Computed values

crystal	space group	system	theory	remark	result
clean RuAl(110) slab	-	surface Ru atom (bonded to 6 Al and 4 Ru, and to C and Al of the adsorbate; 0.1 Å above the adsorbate-free surface's top heavy atom) beside reacted AlMe2(OiPr) (split into C4H10AlO (on Al and Ru) and CH3 (on Ru)), coverage 1.00 per nm²	r2SCAN on r2SCAN+rVV10 geometries	other products may be lower	ground-state Bader charge of Ru -1.76 e; final-state Bader charge of Ru, including the core-hole charge -1.63 e
bare Ru(0001)	-	surface Ru atom (bonded to 9 Ru, and to C of the adsorbate; level with the adsorbate-free surface's top heavy atom; one of 3 alike) beside the adsorbed product of the step Ru(dmbd)(CO)3 → C9H9O3Ru* + H* (Ru(dmbd)(CO)3 dissociates at a C-H bond of one of the diene's methyls; dmbd = 2,3-dimethylbutadiene), coverage 0.99 per nm²	r2SCAN on r2SCAN+rVV10 geometries	the product may have lower forms	ground-state Bader charge of Ru 0.05 e; final-state Bader charge of Ru, including the core-hole charge -0.23 e; spread of the Ru 3d5/2 initial-state shifts across like atoms (highest minus lowest) 0.07 eV
interstitial Ru in amorphous ZrB2	-	relaxed from the largest voids, mean over sites	r²SCAN	a learned potential made the glass	atoms-in-molecules (AIM) charge on Ru at the saddle of the easiest diffusion jump -0.60 e; Bader atomic volume of Ru at the saddle point of the lowest-barrier jump 17.4 Å³; magnetic moment of Ru at the saddle point of the jump with the lowest migration barrier 0.0 μ_B; minimum Ru–neighbour separation at the saddle point of the most facile hop 2.09 angstrom
one Ru atom on free-standing monolayer h-BN with a single B vacancy, at 6% biaxial tension	-	where it lands	r2SCAN+rVV10	-	net atomic charge of Ru from Bader analysis 1.08 e; Ru magnetic moment (Hirshfeld) 0.89 μ_B; net magnetic moment (spin) 1 μ_B; shortest Ru-N distance 1.93 angstrom
Mo(110)-(2×1) with 0.5 ML of O in threefold hollow sites	-	Ru atom (in C8H10O2Ru; bonded to 6 C, and to O and 2 Mo of the surface) of reacted tricarbonyl(2,3-dimethylbutadiene)ruthenium (split into C8H10O2Ru (on Mo and O) and CO (on Mo)), coverage 0.89 per nm²	r2SCAN on r2SCAN+rVV10 geometries	other products may be lower	ground-state Bader charge of Ru 0.64 e; final-state Bader charge of Ru, including the core-hole charge 0.29 e; gain in QTAIM electron population of the adsorbate due to the core hole (exaggerates the charge transfer) 1.03
bare amorphous InGaZnO4	-	Ru atom (bonded to 4 O, and to 2 O of the surface) of intact adsorbed RuO4, coverage 0.86 per nm²	r2SCAN on r2SCAN+rVV10 geometries	one small patch, and a learned potential made the glass	ground-state Bader charge of Ru 2.25 e
interstitial Ru in amorphous MgSiO3	-	charge +1, mean over cells	r²SCAN	a learned potential made the glass	Bader atomic charge of Ru at the TS of the hop 0.69 e; M_tot at the migration TS 3 μ_B; nearest-neighbor distance of Ru at the transition state of migration 2.13 angstrom; distortion energy of the amorphous matrix at the saddle point for migration 1.42 eV
orthorhombic CMo2	Pbcn	interstitial ruthenium (Ru_i) diffusion, axes a < c < b	r²SCAN	-	QTAIM charge of Ru in the ground-state configuration -0.38 e; magnetic moment of Ru in the lowest-energy state 0.0 μ_B; relaxation volume Ω_rel of the lowest-energy state 16.0 Å³; d_min(Ru-Mo) in the lowest-energy configuration 2.24 angstrom; d_min(Ru-C) in the lowest-energy configuration 2.26 angstrom
tetragonal AlN2Ti	I4_1/amd	ruthenium at the nitrogen position, an ordered alloy	r²SCAN	-	q_Bader(Ru) -1.88 e; atomic magnetic moment of ruthenium 0.0 μ_B; relaxation volume 17.8 Å³; minimum Ru-Al distance 2.17 angstrom; minimum Ru-Ti distance 2.17 angstrom; minimum Ru-N distance 2.23 angstrom
gaseous dicarbonyl(cyclopentadienyl)(ethyl)ruthenium (RuCpEt(CO)2)	-	Ru atom (bonded to 8 C), isolated molecule	r2SCAN on r2SCAN+rVV10 geometries	-	ground-state Bader charge of Ru 0.75 e; final-state Bader charge of Ru, including the core-hole charge 0.41 e
Ru/1H-WSe2 monolayer with one upper-face Se monovacancy (one Ru atom, no substrate)	-	where it lands from below	r2SCAN+rVV10	-	net atomic charge of Ru from Bader analysis 0.20 e; Ru magnetic moment (Hirshfeld) 1.42 μ_B; net magnetic moment (spin) 2 μ_B; shortest Ru-Se distance 2.35 angstrom; shortest Ru-W distance 2.70 angstrom
interstitial Ru in amorphous Ti35Al15N50	-	relaxed from the largest voids, mean over sites	r²SCAN	a learned potential made the glass	atoms-in-molecules (AIM) charge on Ru at the saddle of the easiest diffusion jump -0.44 e; Bader atomic volume of Ru at the saddle point of the lowest-barrier jump 20.4 Å³; magnetic moment of Ru at the saddle point of the jump with the lowest migration barrier 0.1 μ_B; minimum Ru–neighbour separation at the saddle point of the most facile hop 2.08 angstrom